Computed values

| Compound | Space group | Method | Remark | Formation energy per atom [eV per atom] |
|---|---|---|---|---|
| ZrSn2S5Se | Cm | r2SCAN | doubtful: it includes the strain energy of another functional's geometry | -0.87 |